compound, space group, system, functional, remark, surface energy [J/m2]
murdochite-type MnNi6O8, -, (1 1 1) facet, r2SCAN+U, -, 2.11
monoclinic ordered Hf0.5Zr0.5O2, "P21/c, monoclinic", (0 0 1) facet, r2SCAN+rVV10, -, 1.74
monoclinic IrMg3La, "P21/m, monoclinic", (1 0 -1) facet, r²SCAN, -, 0.81
tetragonal Ga3Co4Ta, "I4/mmm, tetragonal", (1 0 1) facet, r²SCAN, -, 2.17
orthorhombic Hf3Sc, "Cmcm, orthorhombic", (2 2 1) facet, r²SCAN, -, 1.84
LiCuO, I4/mmm, (210) surface, r2SCAN+U, -, 0.62
DyCu4Zn2, I4/mmm, (001) surface, r²SCAN, -, 1.58
tetragonal InAs2Te, "P4/mmm, tetragonal", (1 1 1) facet, r2SCAN+rVV10, perhaps lowered by a distortion, 0.20
triclinic ZrHf3O, "P-1, triclinic", (1 0 -1) facet, r²SCAN, -, 2.07
orthorhombic GaTi4C2, "Cmcm, orthorhombic", (1 3 0) facet, r²SCAN, -, 1.97
rhombohedral PtNiF6, "R-3, rhombohedral", (01-15) facet, r²SCAN, -, 0.76
cubic CoTcZr2, "Fm-3m, cubic", (1 1 1) facet, r²SCAN, -, 2.34
hexagonal dicobalt germanide, "P63/mmc, hexagonal", (0001) facet, r²SCAN, -, 1.15
hexagonal GaHf3C2, "P63/mmc, hexagonal", (0001) facet, r²SCAN, -, 2.23
thiogallate-type cadmium aluminum selenide, -, (1 0 1) facet, r2SCAN+rVV10, may be polar, 0.63
monoclinic FeMnSi2, "P21, monoclinic", (1 0 -2) facet, r²SCAN, -, 1.86
cubic AsTe, "Fm-3m, cubic", (1 0 0) facet, r2SCAN+rVV10, -, 0.38
cubic ordered Ta0.75Nb0.25, "Fm-3m, cubic", (1 0 0) facet, r2SCAN+rVV10, -, 2.93
rhombohedral InNi2PbO6, "R3, rhombohedral", (0001) facet, r²SCAN, -, 1.22
trigonal Mg5SrSb4, "P-3m1, trigonal", (10-12) facet, r2SCAN+rVV10, -, 0.53
rhombohedral NaGe3SbTe5, "R3m, rhombohedral", (10-17) facet, r2SCAN+rVV10, -, 0.38
NbCuGe, Pnma, (012) surface, r²SCAN, -, 1.88
Fe3AlSi2, P6/mmm, (10-10) surface, r²SCAN, -, 1.95
orthorhombic ordered Ta0.5Nb0.5CuAl, "Amm2, orthorhombic", (0 0 1) facet, r²SCAN, -, 2.43